Fe(110) on KCl(001) (rock salt structure) was studied in r²SCAN+rVV10 (remark: this method failed a lab check: a work of adhesion's change between two substrates), where its work of separation (WoS) equals 0.450 J m⁻², its adhesion work (no more than twice the surface energy of the metal) equals 0.451 J m⁻² and its angle of contact equals 147 degrees.

Within r²SCAN+rVV10, SiGe(110) on a Ca$_3$WO$_6$(001) substrate, lattice match 2 is found to have a work of interfacial separation of 1.60 J m⁻², a closest atomic contact across the interface of 1.68 angstrom and an interface dipole Δ of 2.81 eV.

Within r²SCAN+rVV10, Sb(0001) on a Sb$_2$TeSe$_2$(0001) substrate (remark: this method failed a lab check: work of separation) is found to have a work of interfacial separation of 0.357 J m⁻².

Within r²SCAN+rVV10, BiTi$_8$O$_7$(010) on a Cd(0001) substrate is found to have a work of interfacial separation of 0.950 J m⁻², a closest atomic contact across the interface of 2.87 angstrom and a work function difference (BiTi$_8$O$_7$ minus Cd) of -0.736 eV.

TiRu(111) on an Au(111) substrate, lattice match 2 was studied in r²SCAN+rVV10, where its work of interfacial separation equals 3.45 J m⁻², its closest atomic contact across the interface equals 2.63 angstrom and its work function difference (TiRu minus Au) equals -0.970 eV.

Immm Rb2PtS2(011) on Fm-3m Ar(111), fit 2 was studied in r²SCAN+rVV10, where its work of interfacial separation equals 0.151 J m⁻², its closest atomic contact across the interface equals 3.62 angstrom and its interface dipole Δ equals 0.104 eV.

Rh(100) on an InP(100) substrate was studied in r²SCAN+rVV10 (remark: this method failed a lab check: work of separation), where its work of interfacial separation equals 3.68 J m⁻².

BaTe$_2$(112) on a HfSe$_2$(0001) substrate was studied in r²SCAN+rVV10, where its work of interfacial separation equals 0.359 J m⁻², its closest atomic contact across the interface equals 3.32 angstrom and its interface dipole Δ equals -1.01 eV.

Within r²SCAN+rVV10, Fm-3m ZrO2(110) on Fm-3m KI(100), fit 2 is found to have a work of interfacial separation of 0.363 J m⁻², a closest atomic contact across the interface of 3.13 angstrom and an interface dipole Δ of 0.148 eV.

Within r²SCAN+rVV10, CaTiO$_3$(001) on a Sr$_2$B$_2$O$_5$(001) substrate, lattice match 2 is found to have a work of interfacial separation of 1.35 J m⁻², a closest atomic contact across the interface of 2.18 angstrom and an interface dipole Δ of 2.02 eV.

Within r²SCAN+rVV10, Fm-3m CoSi2(110) on I-42d AgAlSe2(101) (remark: this method failed a lab check: work of separation) is found to have a work of interfacial separation of 1.25 J m⁻².

Within r²SCAN+rVV10, AlNbO$_4$(001) on a KCuO$_2$(110) substrate is found to have a work of interfacial separation of 0.568 J m⁻², a closest atomic contact across the interface of 2.01 angstrom and an interface dipole Δ of 2.51 eV.

Within r²SCAN+rVV10, P2/c InNbO4(11-1) on C2/c Rb2PaF7(001) is found to have a work of interfacial separation of 1.08 J m⁻², a closest atomic contact across the interface of 2.10 angstrom and an interface dipole Δ of 0.928 eV.

Nd(0001) on a Ru$_4$Si$_3$(001) substrate was studied in r²SCAN+rVV10, where its work of interfacial separation equals 3.40 J m⁻², its closest atomic contact across the interface equals 2.57 angstrom and its work function difference (Nd minus Ru$_4$Si$_3$) equals -1.21 eV.

PtGe(101) on a Sn$_2$S$_3$(101) substrate was studied in r²SCAN+rVV10 (remark: this method failed a lab check: work of separation), where its work of interfacial separation equals 0.816 J m⁻².

Within r²SCAN+rVV10, Cu(111) on a LaAlO$_3$(10$\bar{1}$0) (rhombohedral perovskite type) substrate (remark: this method failed a lab check: a work of adhesion's change between two substrates) is found to have a work of separation (WoS) of 0.960 J m⁻², an adhesion work (no more than twice the surface energy of the metal) of 0.958 J m⁻² and an angle of contact of 119 degrees.

Rh(100) on an AlInAs$_2$(100) [zincblende (110)] substrate, lattice match 2 was studied in r²SCAN+rVV10 (remark: this method failed a lab check: work of separation), where its work of interfacial separation equals 3.61 J m⁻².

a Tl2PtCl6 (110)/BaSnO3 (110) stack was studied in r²SCAN+rVV10, where its work of interfacial separation equals 0.375 J m⁻², its closest atomic contact across the interface equals 2.47 angstrom and its interface dipole Δ equals 0.290 eV.

Fm-3m ScSe(100) on R-3 CaPtF6(11-20) was studied in r²SCAN+rVV10 (remark: this method failed a lab check: work of separation), where its work of interfacial separation equals 5.13 J m⁻².

Within r²SCAN+rVV10, BaNb$_4$O$_6$(001) on a Tc(10$\bar{1}$0) substrate is found to have a work of interfacial separation of 2.44 J m⁻², a closest atomic contact across the interface of 2.12 angstrom and a work function difference (BaNb$_4$O$_6$ minus Tc) of -1.41 eV.

Si(111) on a cubic GaN(111)A substrate, lattice match 2 was studied in r²SCAN+rVV10, where its work of interfacial separation equals 3.62 J m⁻², its closest atomic contact across the interface equals 1.71 angstrom and its interface dipole Δ equals -1.34 eV.

Within r²SCAN+rVV10, hexagonal C(0001) on a Mg$_2$V$_2$O$_7$(001) substrate (remark: this method failed a lab check: work of separation) is found to have a work of interfacial separation of 0.278 J m⁻².

SrTiO$_3$(110) on an InN(11$\bar{2}$0) substrate, lattice match 2 was studied in r²SCAN+rVV10, where its work of interfacial separation equals 1.51 J m⁻², its closest atomic contact across the interface equals 2.09 angstrom and its interface dipole Δ equals -0.458 eV.

Within r²SCAN+rVV10, Zr(0001) on YF3(001) (β-YF3 structure) (remark: this method failed a lab check: a work of adhesion's change between two substrates) is found to have a work of separation (WoS) of 1.26 J m⁻², an adhesion work (no more than twice the surface energy of the metal) of 1.26 J m⁻² and an angle of contact of 111 degrees.

Within r²SCAN+rVV10, Pm-3m MgAu(100) on R3m InGaZnO4(11-20) (remark: this method failed a lab check: work of separation) is found to have a work of interfacial separation of 1.89 J m⁻².

R-3m TlErS2(0001) on P-62m CaAgP(0001) was studied in r²SCAN+rVV10, where its work of interfacial separation equals 1.20 J m⁻², its closest atomic contact across the interface equals 2.80 angstrom and its interface dipole Δ equals 0.654 eV.

RuTe$_2$(111) on a BaAgP(0001) substrate, lattice match 2 was studied in r²SCAN+rVV10, where its work of interfacial separation equals 1.16 J m⁻², its closest atomic contact across the interface equals 3.30 angstrom and its interface dipole Δ equals 3.13 eV.

Within r²SCAN+rVV10, Bi$_2$SiO$_5$(100) on a Ba$_2$TiSi$_2$O$_8$(100) substrate is found to have a work of interfacial separation of 0.931 J m⁻², a closest atomic contact across the interface of 1.68 angstrom and an interface dipole Δ of 0.130 eV.

Ca$_3$Ti$_2$O$_7$(100) on a SrWO$_4$(001) substrate was studied in r²SCAN+rVV10, where its work of interfacial separation equals 1.15 J m⁻², its closest atomic contact across the interface equals 2.29 angstrom and its interface dipole Δ equals -1.47 eV.

Pd(100) on a Bi$_2$MoO$_6$(100) substrate was studied in r²SCAN+rVV10 (remark: this method failed a lab check: work of separation), where its work of interfacial separation equals 1.31 J m⁻².

NdCd(110) on a Cu$_3$VS$_4$(110) substrate was studied in r²SCAN+rVV10 (remark: this method failed a lab check: work of separation), where its work of interfacial separation equals 1.74 J m⁻².

Within r²SCAN+rVV10, Ca$_2$Ge(100) on a TiO$_2$(100) (P4$_2$/mnm) substrate is found to have a work of interfacial separation of 1.40 J m⁻², a closest atomic contact across the interface of 2.26 angstrom and an interface dipole Δ of -2.86 eV.